Calculations on gaseous Si(SiCl3)Cl⁺ (doublet, cation of: chloro(trichlorosilyl)silicon) with ωB97X-D3(BJ) yield a Hirshfeld charge of the central Si atom of 0.51 e, a Hirshfeld charge on the trichlorosilyl ligand of 0.41 e, a Hirshfeld partial charge on the terminal chlorine bound to the central silicon of 0.08 e, a Hirshfeld spin population on the central Si atom of 0.59, a Hirshfeld spin population on the trichlorosilyl ligand of 0.31 and an integrated spin density on the monoatomic Cl ligand of the central Si (Hirshfeld partitioning) of 0.10.